First-principles data

| crystal | space group | case | functional | remark | result |
|---|---|---|---|---|---|
| uncovered Rh(111) surface | - | reaction F* + BF2* → BF3 (ligand's removal by a reducing agent's fragment; following BF3 → BF2* + F*; the grafted B is bonded to two Rh of the surface), slab model with a 0.99 nm² lateral cell | r²SCAN+rVV10 | r2SCAN+rVV10's magnetism here may be an artefact | zero-point vibrational energy correction to the barrier height 0.01 eV; zero-point correction to ΔE_rxn, to the separated products 0.06 eV |
| gas-phase reaction AlMe2(OiPr) → AlMe(OiPr) + Me | - | - | a collision-limit estimate on PBE0-D3(BJ) | not checked against measurements | log₁₀ of the upper-bound high-pressure-limit rate coefficient in s⁻¹ at 200 °C -18.6; log₁₀ of the upper-bound high-pressure-limit rate coefficient in s⁻¹ at 300 °C -12.2; log₁₀ of the upper-bound high-pressure-limit rate coefficient in s⁻¹ at 400 °C -7.7 |
| zinc-blende gallium phosphide | #216 | Sn-on-Ga substitution (Sn_Ga) | r2SCAN | - | unpaired-spin count for q = +1 0.0; unpaired-spin count for q = 0 1 |
| Zr in bcc Mo at the Σ = 3 symmetric tilt boundary, GB plane (111), rotation axis [11̄0] | - | area per solute atom of 0.69 nm² | r2SCAN | only its sign was checked against measurements | ΔW_sep per solute atom (Rice-Wang), solute at the most stable site of either fracture surface, negative for embrittlement -0.51 eV; change in work of separation per unit area (solute at its most stable site on either fracture surface) -0.12 J/m2 |
| cubic zinc telluride | - | Sb-on-Zn substitution (Sb_Zn) | HSE06 | a charge may not be stable; a further charge may be stable | max. stable charge state q 2 e; lowest stable charge state q -2 e |
| otherwise H-covered 4H-SiC(000-1) with bilayer steps | - | reaction BH3(g) → BH2* + H* (dissociative adsorption; BH2 goes to the C atom and H to the Si atom) at an atom of a step's edge and the lower terrace's nearest (bare Si and bare C), 2.62 nm² cell | r²SCAN+rVV10 | - | change in the product's energy relative to the separated reactants on including ZPE 0.16 eV |
| bixbyite In2O3 | Ia-3 | P on O's site, charge +1, P relaxed off the site, no free-carrier scattering | r²SCAN + T-matrix and Boltzmann transport | this method missed its lab check on dopants that give free carriers; the defect's scattering is probably a little low | lattice thermal conductivity at 300 K for a defect concentration of 1 × 10¹⁷ cm⁻³ 13.4 W/m·K; κ_lat(300 K) at a defect concentration of 1×10¹⁸ cm⁻³ 13.4 W/m·K; phononic thermal conductivity at 300 K with 1 × 10¹⁹ defects per cubic centimetre 12.9 W/m·K; lattice thermal conductivity at 300 K for a defect concentration of 1 × 10²⁰ cm⁻³ 10.2 W/m·K; phonon heat conductivity for 1 × 10²¹ defects per cubic centimeter at 300 K 5.49 W/m·K |
| monoclinic gallium oxide | - | Sn–O complex (Sn_Ga–Oᵢ), charge -1, on the O site with 3 Ga at 1.84 to 1.94 Å and the Ga site with 6 O at 1.94 to 2.07 Å, atom: Sn with 7 O at 2.06 to 2.21 Å, part of the defect | r2SCAN | - | QTAIM atomic charge of Sn in the ground state 2.55 e |